Formula, Space group, Functional, Result
orthorhombic CoPdPt3Ni4, No. 42, PET-OMat-S (machine-learned potential), transverse sound velocity v_t of the polycrystalline aggregate 2.328 km s⁻¹; Debye characteristic temperature from elastic data 329.4 K
trigonal NiRhF6, No. 149, r2SCAN, elastic constant C44 61.62 GPa; largest on-site spin moment 1.809 μ_B; Poisson's ratio (Voigt–Reuss–Hill average) 0.287; polycrystalline P-wave velocity 5.353 km s⁻¹; transverse sound velocity v_t of the polycrystalline aggregate 2.928 km s⁻¹; Debye characteristic temperature from elastic data 433.3 K